Calculated properties

With r2SCAN+rVV10, we obtain for Na4SnO3 in No. 9 an average volume per atom of 16.3 A^3/atom.

Calculations on KSb(PO4)2 in No. 148 with r²SCAN yield a mean surface energy of the equilibrium morphology of 0.50 J/m², a percentage of total facet area from the dominant form in the equilibrium morphology of 58 %, a flatness of the crystal's equilibrium form of 2.77, an elongation of the Wulff shape of 1, a Wadell sphericity of the Wulff polyhedron of 0.74 and an E_form (5 nm NP) of -2.103 eV per atom.